Crystal  Symmetry  Theory  ΔHf [eV/atom]
La3Mg3AuTl2  P-62m  DFT-r2SCAN  -0.55
orthorhombic Ce3Pt3In2Sn  Amm2  DFT-r2SCAN  -1.09
orthorhombic In3Sn  Immm  DFT-r2SCAN  0.07
cubic TiFe4Ga  F-43m  DFT-r2SCAN  -0.13